Simulation summary

* h-boron nitride, N–O defect pair (N(B)–O(N)), at the measured lattice, charge 0, spin 1/2, about Cs symmetry, nucleus: B with 1 O at 1.37 Å and 2 N at 1.43 to 1.45 Å, 2.9 Å from the atom with the most spin, mean of 2 alike: hybrid DFT (HSE06) (remark: in a test radical the isotropic part was over 25% off the all-electron value) isotropic ¹¹B hyperfine coupling a -0.12 MHz, axial ¹¹B hyperfine coupling b (A∥ = a + 2b) 0.68 MHz
* cubic STO(111) slab in No. 221, cubic perovskite structure, 15.8 Å slab, relaxed in the 1×1 cell, a cut that shares one atomic plane's atoms between the two sides, with O outermost on one side and Sr and O on the other, on the side cut with O outermost, for the O atom 2.21 Å below the outermost atom: DFT (r2SCAN) (remark: in r2SCAN the structure is unstable, or nearly so, even before it's strained; may depend on the slab's thickness) outward displacement from the bulk site -0.20 Å, lateral displacement from the bulk site 0.29 Å, Bader charge -1.27 e, shortest O-Ti distance 1.821 Å
* cubic Sc2O3 in Ia-3, Ni on Sc's site, on the 8a site with 6 O neighbours at a mean 2.12 Å: DD-RSH-CAM (remark: this method missed its lab check on levels) zero phonon line (electron capture at charge 0) 5.25 eV, relaxation energy (electron capture at charge 0) 1.15 eV, mean phonon energy (electron capture at charge 0) 73 meV, lower bound on the Huang Rhys factor (electron capture at charge 0) 15.8, classical barrier to nonradiative capture (electron capture at charge 0) 3.65 eV, emission peak if radiative (electron capture at charge 0) 4.10 eV
* tetragonal niobium trialuminide in No. 139, D0₂₂ structure, equibiaxial tension in (100), normal direction relaxed: DFT (r2SCAN) (remark: past the first instability in r2SCAN) strain normal to the plane (at 10% biaxial strain) -6.4 %, strain normal to the plane (at 11% biaxial strain) -7.4 %, strain normal to the plane (at 12% biaxial strain) -8.8 %, strain normal to the plane (at 14% biaxial strain) -17.8 %
* wurtzite AlN in P63mc, Ta on Al's site, charge -1, spin 3/2, about Cs symmetry, nucleus: Al with 4 N at 1.85 to 1.91 Å, 3.34 Å from the atom with the most spin: PBEsol on HSE06 geometries (remark: sensitive to the k-mesh; the isotropic part lacks core polarization) isotropic ²⁷Al hyperfine coupling a 12.6 MHz, axial ²⁷Al hyperfine coupling b (A∥ = a + 2b) 0.61 MHz
* bond-breaking step that turns adsorbed AlH2F into adsorbed AlHF plus hydrogen adatom on Al/Ru-terminated RuAl(110): rev-vdW-DF2 (remark: this method puts whole depositions too far uphill) reaction energy (each species adsorbed separately) 0.04 eV
* [Cu(H3SiO4)2]⁻(aq), linear, singlet, ligand bound by 2 O, protonated at O ×6; ligand, in any protonation state: silicate: B3LYP-D4/C-PCM with no outer waters O-H bond length of the most positive H 0.969 Å, zero-point energy 247.1 kJ/mol, coordination number of Cu 2
* silicon, C–N defect pair (C(Si)–N(Si)), μ_tot(q = 0) = 1 μB, μ_tot(q = -1) = 0 μB: DFT (r2SCAN) (remark: this method missed its lab check) transition level above valence band (0/-1) 0.36 eV, transition level below conduction band (0/-1) 0.41 eV
* Co(acac)3 adsorbed on Si-terminated CoSi2(111) precovered with 4.0 CH3 per nm², 1.49 nm² cell, acac: acetylacetonate: RPBE//rev-vdW-DF2 (remark: the same calculation in rev-vdW-DF2 missed its lab check on clean surfaces; it binds differently on the clean surface) change in adsorption energy from the clean surface (positive if weaker) -1.11 eV
* vacant In site close to the coherent, pseudomorphic In0.5Ga0.5As/InP(001) interface, 6.7 Å deep in InP, measured from interface 1, 4-fold coordinated by P: hybrid DFT (HSE06) (remark: one site in one model; the defect moves or rebonds away from this site) net spin moment (charge state -1) 0.00 μB, shortest distance across the vacancy, P-P (charge state -1) 2.26 Å
* gaseous TiHF, name: fluorohydridotitanium: binary-encounter-Bethe (BEB) theory on G0W0 levels//ωB97X-D3(BJ) (remark: not checked against measurements) electron-impact ionization rate coefficient (Maxwellian electrons, kT = 2 eV) 3.4e-16 m³/s, electron-impact ionization rate coefficient (Maxwellian electrons, kT = 3 eV) 2.1e-15 m³/s, electron-impact ionization rate coefficient (Maxwellian electrons, kT = 5 eV) 1.1e-14 m³/s, electron-impact ionization rate coefficient (Maxwellian electrons, kT = 10 eV) 4.6e-14 m³/s
* gas-phase dissociation Cr(CO)4(CNMe)⁻ → Cr(CO)4⁻ + CNMe, CNMe: methyl isocyanide: ωB97M-V//ωB97X-D3(BJ) (remark: not checked against measurements) dissociation energy at 0 K 1.56 eV